DFT results

## KC2O2N5 (space group P-1)
DFT-r2SCAN results
electron density of states mass: 11 m_e
effective density of conduction states at 300 K: 9.2e+20 per cm³
distance to the next conduction band: 0.01 eV
hole mass: 27 m_e
hole density of states mass: 15 m_e
effective density of valence states at 300 K: 1.5e+21 per cm³

## brannerite-type MnV2O6 (space group C2/m)
r2SCAN+U results
elastic constant (C11): 146 GPa
elastic constant (C12): 90.3 GPa
elastic constant (C13): 39.3 GPa
elastic constant (C22): 251 GPa
elastic constant (C23): 73.0 GPa
elastic constant (C33): 99.0 GPa

## O12P3V2 (space group P-1, No. 2)
DFT-HSE06 results
calculated least direct gap: 2.08 eV

## CaScF5 (space group C2/c)
DFT-HSE06 results
calculated band gap: 8.96 eV

## CuO12Pu3Rb4 (space group P1, No. 1)
r2SCAN+U results
electrons per atom (filled shells, Pu 5f): 4.8
band centre from the valence band top (filled shells, Pu 5f): -2.27 eV
electrons per atom (filled shells, O 2p): 4.6
band centre from the valence band top (filled shells, O 2p): -2.73 eV

## CaN6Y3Zr2 (space group C2/m, No. 12)
DFT-r2SCAN results
bulk modulus: 184 GPa

## LaO3Rh (space group Cmcm, No. 63)
DFT-r2SCAN results
elastic constant (C11): 387 GPa
elastic constant (C12): 110 GPa
elastic constant (C13): 107 GPa
elastic constant (C22): 244 GPa
elastic constant (C23): 172 GPa
elastic constant (C33): 365 GPa

## MnAu4Al2 (space group I4/mmm)
DFT-r2SCAN results
states at the Fermi level: 0.30 per eV per atom

## CuO9Rh2Sr4 (space group C2, No. 5)
DFT-HSE06 results
calculated least direct gap: 1.03 eV

## Zr2NbAl (space group Cmcm)
DFT-r2SCAN results
states at the Fermi level: 0.74 per eV per atom

## Sr4Tl3Pb (space group I4/mmm)
DFT-r2SCAN results
plasma frequency: 3.80 eV
rms Fermi velocity: 6.28 ×10⁵ m/s
resistivity times mean free path: 23.8 ×10⁻¹⁶ Ω m²
lowest plasma frequency: 3.21 eV
highest plasma frequency: 4.76 eV
resistivity times mean free path along best axis: 17.0 ×10⁻¹⁶ Ω m²

## K3Ce2TiS6 (space group C2/m)
r2SCAN+rVV10 results
mean Bader charge (K): 0.80 e
mean Bader charge (Ce): 1.86 e
mean Bader charge (Ti): 1.75 e
mean Bader charge (S): -1.31 e